Simulation summary

Q: What does HSE give for an ordered Rb0.5Li0.5Cl(1 0 0) slab (Cmcm) (4.1 Å film)?
A: The surface energy γ is 0.2 J/m^2.

Task: estimate the vdW-DF-C09 result for a WCr4(1 1 0) slab (I4/m) (4.6 Å film) (remark: doubtful: it includes the strain energy of another functional's geometry).
Answer: surface energy γ 4.2 J/m^2

Task: estimate the HSE12s result for the (100) surface of MnFe7 (Cmmm) (4.2 Å film) (remark: doubtful: it includes the strain energy of another functional's geometry).
Answer: surface energy γ 0.9 J/m^2

Q: What does BEEF-vdW give for a Fe4Zn3(1 0 1) slab (I4/mmm) (8.6 Å film) (remark: doubtful: it includes the strain energy of another functional's geometry)?
A: The surface energy γ is 1.7 J/m^2.

Task: estimate the HSE result for a Mg2Y3Sc(1 0 1) slab (P4/mmm) (3.5 Å film) (remark: doubtful: it includes the strain energy of another functional's geometry).
Answer: surface energy γ 1.1 J/m^2

Q: What does GGA-PBEsol give for a PdAg2(0 0 1) slab (Pnma) (4.5 Å film)?
A: The surface energy γ is 1.3 J/m^2.

Task: estimate the GGA-PBEsol result for a SrLaCuTe3(0 1 0) slab (P21/m) (4.4 Å film).
Answer: surface energy γ 0.5 J/m^2

Q: What does PET-OMat-S (machine-learned potential) give for an InZnVF6(11-20) slab (P312) (5.3 Å film)?
A: The surface energy γ is 0.3 J/m^2.

Q: What does r²SCAN+SOC give for the (11-20) surface of HfZr2TiN4 (P3m1) (6.2 Å film) (remark: doubtful: it includes the strain energy of another functional's geometry)?
A: The surface energy γ is 2.5 J/m^2.

Task: estimate the HSE result for a TeSe(1 0 0) slab (P212121) (9.5 Å film) (remark: doubtful: it includes the strain energy of another functional's geometry).
Answer: surface energy γ 0.0 J/m^2

Task: estimate the r²SCAN+SOC result for a Ti3Ge(0 0 1) slab (Cmcm) (9.1 Å film) (remark: doubtful: it includes the strain energy of another functional's geometry).
Answer: surface energy γ 2.0 J/m^2

Q: What does HSE03+SOC give for a GaAl3N3As(11-20) slab (P3m1) (4.9 Å film) (remark: doubtful: it includes the strain energy of another functional's geometry)?
A: The surface energy γ is 1.0 J/m^2.

Q: What does PET-MAD-S 1.6 (machine-learned potential) give for the (100) surface of SrRuPF (P4/nmm) (8.0 Å film)?
A: The surface energy γ is 1.3 J/m^2.

Q: What does GGA-PBEsol give for a FeRh2Sn(1 0 0) slab (I4/mmm) (4.1 Å film)?
A: The surface energy γ is 1.9 J/m^2.

Q: What does LDA (VWN) give for a NbPt2(1 0 0) slab (Immm) (7.0 Å film) (remark: doubtful: it includes the strain energy of another functional's geometry)?
A: The surface energy γ is 2.8 J/m^2.

Q: What does SG4 give for a CoAuCu4Sn6(1 0 0) slab (C2/m) (12.5 Å film) (remark: doubtful: it includes the strain energy of another functional's geometry)?
A: The surface energy γ is 1.2 J/m^2.

Task: estimate the r²SCAN+SOC result for an ordered CdS0.6Te0.4(11-20) slab (R3m) (6.4 Å film) (remark: doubtful: it includes the strain energy of another functional's geometry).
Answer: surface energy γ 0.3 J/m^2

Task: estimate the r²SCAN result for a V2IrC(11-20) slab (R3m) (8.5 Å film).
Answer: surface energy γ 3.3 J/m^2

Task: estimate the GGA-PBEsol result for the (100) surface of HfPd2Cu (Pmmn) (4.5 Å film).
Answer: surface energy γ 1.7 J/m^2

Task: estimate the HSEsol result for a GaGe2Bi(1 1 0) slab (I-42d) (8.5 Å film) (remark: doubtful: it includes the strain energy of another functional's geometry).
Answer: surface energy γ 0.7 J/m^2

Q: What does LDA give for a RbAlS2(1 1 0) slab (Ama2) (13.1 Å film) (remark: doubtful: it includes the strain energy of another functional's geometry)?
A: The surface energy γ is 0.6 J/m^2.

Task: estimate the LDA result for the (110) surface of CuZnBi (F-43m) (10.9 Å film) (remark: doubtful: it includes the strain energy of another functional's geometry).
Answer: surface energy γ 0.7 J/m^2

Q: What does vdW-DF2 give for a TiW8(1 1 0) slab (I4/mmm) (20.1 Å film) (remark: doubtful: it includes the strain energy of another functional's geometry)?
A: The surface energy γ is 2.6 J/m^2.

Task: estimate the MACE-MPA-0 (machine-learned potential) result for the (100) surface of Cu2ZnO3 (Pmmn) (5.9 Å film).
Answer: surface energy γ 0.8 J/m^2